formula; space group; case; method; mean density of states in a window of roughly ±0.4 eV centred on E_F [states/eV per atom]
monoclinic HfZr₅N₆; C2/m, monoclinic; +1% equibiaxial strain in (100); PBE; 0.305